r2SCAN+rVV10 run on bare Ru(0001), C atom (bonded to H, C and N, and to Ru of the surface; one of 2 alike) of intact adsorbed 1,3-dimethylimidazol-2-ylidene, coverage 0.99 per nm² finished: carbon–hydrogen bond length = 1.08 Å, internuclear distance of the carbon-carbon bond = 1.43 Å, carbon–nitrogen bond length = 1.46 Å, bond length between adsorbate C and surface Ru = 2.21 Å, vertical offset Δz from the highest non-H atom of the pre-adsorption surface = 2.2 Å